Calculations on Na4VO4F (P21) with GGA-PBE yield a net magnetic moment μ of 0.00 μB/atom.

Calculations on NiVCl6 (P312) with r2SCAN+U yield a net magnetic moment μ of 0.00 μB/atom.

Calculations on ScCo$_3$ (No. 221) with r²SCAN yield a net magnetic moment μ of 0.94 μB/atom.

With GGA-PBE, we obtain for Mg$_{11}$Bi$_8$ (No. 164) a net magnetic moment μ of 0.00 μB/atom.